Calculated properties

1. low-density a-InGaZnO₄ (ρ = 5.24 g/cm³), O atom (neighbours Ga at 1.83 Å (which has 4 O), Zn at 1.93 Å (4 O), Zn at 1.95 Å (4 O)), quenched, defect-free, sample ID 8, 1 eV broadening applied, energy calibrant: measured ZnO peak: r²SCAN with a full core hole (remark: such values missed their lab check; a learned potential made the glass) X-ray absorption onset E_onset at the O K edge (0.25 Mb criterion) 532.35 eV, intensity-weighted mean energy of the O K-edge absorption (528–548 eV) 538.63 eV, E_peak (O K-edge XAS, peak 1 of 2) 534.8 eV, O K-edge photoabsorption peak location (no. 2 of 2) 546.2 eV
2. amorphous In-Ga-O with In:Ga = 1:1, O atom (neighbours Ga at 1.94 Å (which has 5 O), Ga at 2.09 Å (6 O), In at 2.22 Å (5 O), In at 2.24 Å (6 O)), quenched, defect-free, sample ID 5, 1 eV broadening applied, energy calibrant: measured ZnO peak: r²SCAN with half a core hole (remark: such values missed their lab check; a learned potential made the glass) X-ray absorption onset E_onset at the O K edge (0.25 Mb criterion) 532.15 eV, intensity-weighted mean energy of the O K-edge absorption (528–548 eV) 538.79 eV, X-ray energy at which the O K-edge absorption has its only peak 535.8 eV
3. amorphous Ga-Zn-O with Ga:Zn = 5:1, O atom (neighbours Ga at 1.89 Å (which has 4 O), Ga at 1.90 Å (4 O), Ga at 1.96 Å (4 O)), quenched, defect-free, sample ID 4, 1 eV broadening applied, energy calibrant: measured ZnO peak: r²SCAN with a full core hole (remark: such values missed their lab check; a learned potential made the glass) X-ray absorption onset E_onset at the O K edge (0.25 Mb criterion) 532.94 eV, intensity-weighted mean energy of the O K-edge absorption (528–548 eV) 538.61 eV, E_peak (O K-edge XAS, peak 1 of 2) 534.4 eV, O K-edge photoabsorption peak location (no. 2 of 2) 539.7 eV
4. amorphous Ga-Zn-O with Ga:Zn = 1:1, O atom (of a hydroxyl; neighbours Zn at 1.92 Å (which has 4 O), Zn at 2.11 Å (4 O), Zn at 2.21 Å (4 O); H at 0.976 Å; 0.98 Å from the defect) at interstitial H (charge +1; as a hydroxyl; nearest metals Zn at 2.4 Å, Zn at 2.4 Å, Zn at 2.4 Å, Zn at 2.7 Å and Ga at 2.7 Å), 1 eV broadening applied, energy calibrant: measured ZnO peak: LAK with a full core hole on r²SCAN geometries (remark: such values missed their lab check; a learned potential made the glass) X-ray absorption onset E_onset at the O K edge (0.25 Mb criterion) 533.68 eV, intensity-weighted mean energy of the O K-edge absorption (528–548 eV) 539.16 eV, E_peak (O K-edge XAS, peak 1 of 3) 535.8 eV, O K-edge photoabsorption peak location (no. 2 of 3) 538.3 eV, energy of the 3rd of 3 peaks in the O K-edge XAS spectrum 542.9 eV
5. amorphous In-Zn oxide (In:Zn = 1:5), O atom (of a hydroxyl; neighbours Zn at 2.01 Å (which has 4 O), Zn at 2.08 Å (5 O), In at 2.25 Å (5 O); H at 0.991 Å; 0.99 Å from the defect) at interstitial H (charge +1; as a hydroxyl; nearest metals Zn at 2.4 Å, In at 2.8 Å, Zn at 2.8 Å, Zn at 2.8 Å and In at 2.9 Å), 1 eV broadening, energy scale calibrated to ZnO's measured peak: r²SCAN with half a core hole (remark: such values missed their lab check; a learned potential made the glass; includes a lasting rearrangement of the glass) X-ray absorption onset E_onset at the O K edge (0.25 Mb criterion) 533.31 eV, intensity-weighted mean energy of the O K-edge absorption (528–548 eV) 540.20 eV, E_peak (O K-edge XAS, peak 1 of 2) 535.8 eV, O K-edge photoabsorption peak location (no. 2 of 2) 540.4 eV
6. amorphous Ga-Zn oxide (Ga:Zn = 1:5), mean spectrum of 8 random O atoms, defect-free, quenched sample 2, 1 eV broadening, energy scale calibrated to ZnO's measured peak: r²SCAN with half a core hole (remark: such values missed their lab check; a learned potential made the glass) X-ray absorption onset E_onset at the O K edge (0.25 Mb criterion) 532.00 eV, intensity-weighted mean energy of the O K-edge absorption (528–548 eV) 538.93 eV, E_peak (O K-edge XAS, peak 1 of 2) 535.2 eV, O K-edge photoabsorption peak location (no. 2 of 2) 537.1 eV
7. amorphous Ga-Zn-O with Ga:Zn = 2:1, O atom (neighbours Ga at 1.81 Å (which has 4 O), Ga at 1.87 Å (4 O), Ga at 1.92 Å (5 O)), quenched, defect-free, sample ID 7, 1 eV broadening applied, energy calibrant: measured ZnO peak: LAK with a full core hole on r²SCAN geometries (remark: such values missed their lab check; a learned potential made the glass) X-ray absorption onset E_onset at the O K edge (0.25 Mb criterion) 532.70 eV, intensity-weighted mean energy of the O K-edge absorption (528–548 eV) 539.23 eV, E_peak (O K-edge XAS, peak 1 of 4) 534.9 eV, O K-edge photoabsorption peak location (no. 2 of 4) 537.8 eV, energy of the 3rd of 4 peaks in the O K-edge XAS spectrum 540.7 eV, energy of the 4th of 4 peaks in the oxygen K-edge X-ray absorption spectrum 543.0 eV
8. a-In–Ga–Zn–O with cation ratio In:Ga:Zn = 3:2:1, random O atom, pristine: r²SCAN with half a core hole (remark: such values missed their lab check; a learned potential made the glass) O K-edge onset for O bonded to 2 In + 1 Ga + 1 Zn (σ = 0.25 Mb, 1 eV broadening, calibrated to expt. ZnO peak, avg. of 4 sites) 532.05 eV, mean E_onset at the O K edge (3 sites bonded to 2 In + 1 Zn, threshold 0.25 Mb, broadening 1 eV, calibrated to expt. ZnO peak) 531.09 eV, mean E_onset at the O K edge (7 sites bonded to 3 In + 1 Ga, threshold 0.25 Mb, broadening 1 eV, calibrated to expt. ZnO peak) 531.81 eV, mean E_onset at the O K edge (5 sites bonded to 3 In + 1 Zn, threshold 0.25 Mb, broadening 1 eV, calibrated to expt. ZnO peak) 531.52 eV, onset energy E_onset of the O K absorption edge at 0.25 Mb (average of the 5 sites with a first coordination shell of 4 In, 1 eV broadening, calibrated against the measured ZnO peak) 531.50 eV, mean E_onset at the O K edge (3 sites bonded to 1 In + 2 Ga, threshold 0.25 Mb, broadening 1 eV, calibrated to expt. ZnO peak) 531.94 eV